Simulation summary

We ran optB88-vdW on WC-type MoP (+2.4% shear deformation between [112̄0] and [0001]) and found that its DOS within ~0.2 eV of EF is 0.414 states/eV per atom, its ⟨vF⟩ is 5.890 10⁵ m/s, its energy relative to the unstrained structure is 4.084 meV per atom and its shear stress component is 3.702 GPa.